[DFT (PBE)] Ba2RuSnO6 (P4/mmm), -2% uniaxial strain along [100]: magnetic moment = 0.22 μB per atom
[bond-order (force field)] Cd2SeTe (R3m), -2.4% biaxial strain in the (0001) plane: lowest optical phonon at the zone centre (negative if imaginary) = 54.47 cm⁻¹
[DFT (PBEsol)] EuLuCl₆ (P-6, #174): formation energy = -2.13 eV per atom
[DFT (PBE)] LaAl₃O₆ (P3m1, #156): theoretical band gap = 2.39 eV